- CoCrTi2 (P4/mmm): r²SCAN+rVV10 density of states within about 0.4 eV of the Fermi level 0.903 states/eV per atom
- Ni2Ru5FeCo8 (I-42m): r²SCAN density of states within about 0.4 eV of the Fermi level 0.999 states/eV per atom, spin polarisation near the Fermi level -26.91 %, largest spin moment on one atom 3.085 μB
- Os3UB2 (P6/mmm), Ir-on-Os substitution (Ir_Os), 16.7% Ir substitution: optB86b-vdW density of states within about 0.4 eV of the Fermi level 0.756 states/eV per atom, spin polarisation near the Fermi level 29.28 %, net spin moment of the cell 2.353 μB, largest spin moment on one atom 1.348 μB
- IrBaP (P2_13), Sb-on-P substitution (Sb_P), substituted fraction x = 1/16: BEEF-vdW density of states within about 0.4 eV of the Fermi level 0.320 states/eV per atom
- Sc2Rh6B (Fm-3m), neutral B interstitial, 36-atom cell: BLYP density of states within about 0.4 eV of the Fermi level 0.698 states/eV per atom
- BaScIrO6 (P312), neutral Sc interstitial, 27-atom cell: PBEsol density of states within about 0.4 eV of the Fermi level 0.340 states/eV per atom, spin polarisation near the Fermi level 5.40 %, net spin moment of the cell 8.802 μB, largest spin moment on one atom 1.237 μB
- Ir3Co11 (P-6m2): r²SCAN-L density of states within about 0.4 eV of the Fermi level 1.039 states/eV per atom, spin polarisation near the Fermi level -35.00 %, largest spin moment on one atom 1.733 μB
- Sn2InAg5Au4 (P3m1): PBEsol density of states within about 0.4 eV of the Fermi level 0.297 states/eV per atom
- ordered AgTe0.5S0.5 (Cmc2_1), neutral interstitial H atom (H_i), 32 atoms per supercell: PBEsol density of states within about 0.4 eV of the Fermi level 0.179 states/eV per atom
- In3Ti2 (P4/m), Zr-on-Ti substitution (Zr_Ti), substituted fraction x = 1/12: WC density of states within about 0.4 eV of the Fermi level 0.683 states/eV per atom
- Zn2Au3Sr (P6/mmm): AM05 density of states within about 0.4 eV of the Fermi level 0.405 states/eV per atom
- V3C2Si (P6_3/mmc), neutral C vacancy (Vac_C), 48 atoms per supercell: HSE06 density of states within about 0.4 eV of the Fermi level 0.459 states/eV per atom
- InPtSr (P31m), Pb-on-In substitution (Pb_In), substituted fraction x = 1/9: OFR2 density of states within about 0.4 eV of the Fermi level 0.491 states/eV per atom
- CuGePS (R3m), Ga-on-Ge substitution (Ga_Ge), substituted fraction x = 1/13: r²SCAN density of states within about 0.4 eV of the Fermi level 0.153 states/eV per atom
- IrLaSr (P3m1), neutral Ir vacancy (V_Ir), 27 atoms per supercell: PBEsol density of states within about 0.4 eV of the Fermi level 0.614 states/eV per atom
- GeSc2Te4 (R3m): LDA density of states within about 0.4 eV of the Fermi level 0.230 states/eV per atom